{"compound": "amorphous mixed oxide of indium, gallium and zinc in the atomic proportions 1:4:1", "system": "Ga atom (bonded to 4 O; to 5 O without the defect; 2.41 Å from the defect) at an O vacancy (charge 0; the missing O was bonded to 1 In and 3 Ga; nearest metals Ga at 1.5 Å, Ga at 2.0 Å, Ga at 2.4 Å, In at 2.5 Å and Ga at 3.2 Å)", "method": "DFT (r2SCAN)", "remark": "such values missed their lab check; a learned potential made the glass", "gallium-71 quadrupolar coupling C_Q [MHz]": 18.4, "EFG tensor asymmetry": 0.67}
{"compound": "amorphous mixed oxide of indium, gallium and zinc in the atomic proportions 1:3:6", "system": "Ga atom (neighbours O at 1.80, 1.84 and 1.91 Å; H at 1.60 Å; nearest metal Zn at 2.72 Å; 1.6 Å from the defect) at an O vacancy holding two H (charge 0; as two H on metals; the missing O was bonded to 2 Ga and 1 Zn; nearest metals Ga at 1.8 Å, Ga at 1.9 Å, Zn at 2.5 Å, Ga at 2.6 Å and Zn at 3.2 Å)", "method": "HSE06 on r2SCAN geometries", "remark": "such values missed their lab check; a learned potential made the glass", "gallium-71 quadrupolar coupling C_Q [MHz]": 16.2, "EFG tensor asymmetry": 0.79}
{"compound": "amorphous gallium-zinc oxide (1:1 Ga:Zn)", "system": "Ga atom (with a share of the trapped electrons; neighbours O at 1.94, 1.94 and 1.96 Å; nearest metal Zn at 2.41 Å; 3.87 Å from the defect) at interstitial H (charge -1; as a hydroxyl; nearest metals Zn at 2.4 Å, Ga at 2.5 Å, Ga at 2.6 Å, Zn at 2.6 Å and Ga at 2.9 Å)", "method": "LAK on r2SCAN geometries", "remark": "such values missed their lab check; a learned potential made the glass; metals trap two of the electrons", "gallium-71 quadrupolar coupling C_Q [MHz]": -26.3, "EFG tensor asymmetry": 0.69}
{"compound": "amorphous mixed oxide of indium, gallium and zinc in the atomic proportions 3:1:1", "system": "Ga atom (bonded to 5 O at 1.87 to 2.09 Å), sample 7, generated by quenching, no defect introduced", "method": "r2SCAN with semicore states", "remark": "such values missed their lab check; a learned potential made the glass", "gallium-71 quadrupolar coupling C_Q [MHz]": -29.1}
{"compound": "amorphous indium-gallium oxide (1:2 In:Ga)", "system": "Ga atom (bonded to 3 O and 1 H; to 4 O without the defect; 1.69 Å from the defect) at an O vacancy holding one H (charge +1; as H on metal; the missing O was bonded to 2 Ga; nearest metals Ga at 1.8 Å, Ga at 2.0 Å, Ga at 2.7 Å, In at 3.3 Å and In at 3.6 Å)", "method": "DFT (r2SCAN)", "remark": "such values missed their lab check; a learned potential made the glass", "gallium-71 quadrupolar coupling C_Q [MHz]": -25.8, "EFG tensor asymmetry": 0.42}
{"compound": "amorphous gallium-zinc oxide (1:2 Ga:Zn)", "system": "Ga atom (bonded to 4 O; 3.49 Å from the defect) at interstitial H (charge +1; as a hydroxyl; nearest metals Ga at 2.4 Å, Zn at 2.4 Å, Zn at 2.5 Å, Zn at 2.9 Å and Zn at 3.0 Å)", "method": "DFT (r2SCAN)", "remark": "such values missed their lab check; a learned potential made the glass; includes a lasting rearrangement of the glass", "gallium-71 quadrupolar coupling C_Q [MHz]": -22.5, "EFG tensor asymmetry": 0.60}
{"compound": "amorphous gallium-zinc oxide (5:1 Ga:Zn)", "system": "Ga atom (bonded to 4 O; 3.53 Å from the defect) at an O vacancy (charge +2; the missing O was bonded to 2 Ga and 1 Zn; nearest metals Ga at 1.8 Å, Zn at 2.4 Å, Ga at 2.5 Å, Ga at 3.2 Å and Ga at 3.5 Å)", "method": "HSE06 on r2SCAN geometries", "remark": "such values missed their lab check; a learned potential made the glass", "gallium-71 quadrupolar coupling C_Q [MHz]": 11.7}
{"compound": "amorphous mixed oxide of indium, gallium and zinc in the atomic proportions 3:2:1", "system": "Ga atom (bonded to 4 O; 3.14 Å from the defect) at interstitial H (charge -1; as a hydroxyl; nearest metals Zn at 2.2 Å, Zn at 2.4 Å, Zn at 2.5 Å, In at 3.0 Å and In at 3.1 Å)", "method": "DFT (r2SCAN)", "remark": "such values missed their lab check; a learned potential made the glass; the structure isn't a minimum in HSE06; it may ionize in a larger cell; metals trap two of the electrons, and in HSE06 such forms are almost never as stable as charge +1", "gallium-71 quadrupolar coupling C_Q [MHz]": 14.2, "EFG tensor asymmetry": 0.66}